At the r2SCAN meta-GGA level, monoclinic lutetium rhodium oxide (Lu₆Rh₈O₂₁) (C2/c, no. 15) shows a magnetic moment per atom of 0.00 μ_B/atom.